Simulation summary

According to ωB97M-V//ωB97X-D3(BJ), gaseous CHF3 (name: trifluoromethane) (remark: unsure, as CCSD(T) disagrees) has a vertical ionization energy of 14.55 eV.
According to r2SCAN-D4//ωB97X-D3(BJ), gaseous CF3CHO (name: trifluoroacetaldehyde) (remark: this method's mean absolute error is over its lab check's limit) has a vertical ionization energy of 11.16 eV and an adiabatic electron affinity of 0.69 eV.
According to ωB97M-V//ωB97X-D3(BJ), gaseous TeH(tBu) (name: (tert-butyl)hydridotellurium) (remark: not checked against measurements) has a vertical ionization energy of 8.04 eV, an adiabatic ionization energy of 7.98 eV and an adiabatic electron affinity (the anion is in loosely held pieces) of 0.24 eV.
According to B2GP-PLYP-D3(BJ)//ωB97X-D3(BJ), gaseous CH2FCN (name: fluoroacetonitrile) has a vertical ionization energy of 13.03 eV and an adiabatic ionization energy of 12.60 eV.
According to B2GP-PLYP-D3(BJ)//ωB97X-D3(BJ), gaseous SiBr2I (name: dibromoiodosilyl radical) (remark: not checked against measurements) has a vertical ionization energy of 8.36 eV, a vertical electron affinity of 2.14 eV, an adiabatic electron affinity of 3.09 eV and an anion vertical detachment energy of 3.68 eV.
At the r2SCAN-D4//ωB97X-D3(BJ) level, gaseous Zn(SH)2 (name: bis(sulfanyl)zinc) (remark: not checked against measurements) shows a vertical ionization energy of 9.32 eV, an adiabatic ionization energy of 9.18 eV, an adiabatic electron affinity of 0.76 eV and an anion vertical detachment energy of 1.88 eV.
According to ωB97M-V//ωB97X-D3(BJ), gaseous RuCl3Br (name: bromotrichlororuthenium) (remark: not checked against measurements; a ground state's spin is unsure) has a vertical ionization energy of 9.71 eV, an adiabatic ionization energy of 9.65 eV, a vertical electron affinity of 3.11 eV and an adiabatic electron affinity of 4.20 eV.
According to B2GP-PLYP-D3(BJ)//ωB97X-D3(BJ), gaseous SiF2I2 (name: difluorodiiodosilane) has a vertical ionization energy of 9.90 eV and an adiabatic ionization energy of 9.73 eV.